Calculated properties

| formula | symmetry | system | functional | remark | result |
|---|---|---|---|---|---|
| cubic Ag1 Ni4 Sc1 | F-43m, no. 216 | on the lattice of NdNi4Ag | PBEsol+SOC | - | density of states within about 0.2 eV of the Fermi level 1.165 states/eV per atom |
| rhombohedral ordered Sr0.5Ca0.5Br | R-3m, no. 166 | - | DFT-r2SCAN | - | density of states within about 0.2 eV of the Fermi level 0.569 states/eV per atom; mean Fermi velocity 3.142 10⁵ m/s |
| orthorhombic Pt1 Ta1 | Cmcm, no. 63 | -3% biaxial strain in the (010) plane | BEEF-vdW | - | density of states within about 0.2 eV of the Fermi level 0.976 states/eV per atom; mean Fermi velocity 4.061 10⁵ m/s; mean in-plane stress, positive in tension -10.58 GPa |
| tetragonal Cu1 Ga1 P1 Pd4 | P4/mmm, no. 123 | - | DFT-HSE06 | - | density of states within about 0.2 eV of the Fermi level 0.364 states/eV per atom |
| tetragonal Ni2 Si2 Zr1 | I4/mmm, no. 139 | -1.5% biaxial strain in the (110) plane | HSE12s | - | density of states within about 0.2 eV of the Fermi level 0.329 states/eV per atom; energy relative to the unstrained cell 6.244 meV/atom; mean in-plane stress, positive in tension -5.074 GPa |
| BaCaAg2Sn2 | Imm2 | -2.25% biaxial strain in the (100) plane | DFT-HSE06 | - | density of states within about 0.2 eV of the Fermi level 0.220 states/eV per atom; energy relative to the unstrained cell 7.401 meV/atom; mean in-plane stress, positive in tension -1.940 GPa |
| orthorhombic zirconium monoboride | Cmcm, no. 63 | - | DFT (LDA) | - | density of states within about 0.2 eV of the Fermi level 0.724 states/eV per atom; mean Fermi velocity 3.841 10⁵ m/s |
| monoclinic Cr1 Mn2 Ta2 V1 | C2/m, no. 12 | - | BLYP | - | density of states within about 0.2 eV of the Fermi level 1.097 states/eV per atom; spin polarisation near the Fermi level 18.05 %; largest spin moment on one atom 0.933 μB |
| trigonal C4 Mo1 Si2 V1 | P3m1, no. 156 | - | DFT-PBEsol | - | density of states within about 0.2 eV of the Fermi level 0.455 states/eV per atom; shear modulus (Hill average) 84.41 GPa; Young's modulus (Hill average) 225.0 GPa; elastic constant C11 352.0 GPa; elastic constant C12 141.5 GPa; elastic constant C13 157.1 GPa |
| CoCu5 | Cmmm | - | DFT-PBEsol | - | density of states within about 0.2 eV of the Fermi level 0.846 states/eV per atom; spin polarisation near the Fermi level -63.33 %; shear modulus (Hill average) 63.34 GPa; Young's modulus (Hill average) 169.5 GPa; largest spin moment on one atom 1.272 μB; Poisson's ratio (Hill average) 0.338 |
| trigonal N4 Nb1 V1 Zr2 | P3m1, no. 156 | - | vdW-DF | doubtful: the average over energy may be far from the value at the Fermi level itself, and can even change the other way | density of states within about 0.2 eV of the Fermi level 0.421 states/eV per atom |
| monoclinic As1 Ba4 Bi1 Pb2 Sb2 | Pm, no. 6 | on the lattice of Ba4Hg2BiAsSb2 | DFT-HSE06 | - | density of states within about 0.2 eV of the Fermi level 0.130 states/eV per atom |